First-principles data

compound & symmetry & case & functional & remark & γ$_{surf}$ [J m-2] \\
\hline
tetragonal Mo$_3$TiSr$_4$O$_{12}$(101) & P4/mmm & - & r2SCAN & - & 1.45 \\
Ga2Te5 & P4/mcc & (110) surface & r2SCAN+rVV10 & - & 0.21 \\
triclinic PF$_3$·2HF(110) & P1 & - & r2SCAN+rVV10 & - & 0.11 \\
hexagonal ReTi$_2$C$_3$(20$\bar{2}$1) & P6$_3$/mmc & - & r2SCAN & perhaps lowered by a distortion & 2.55 \\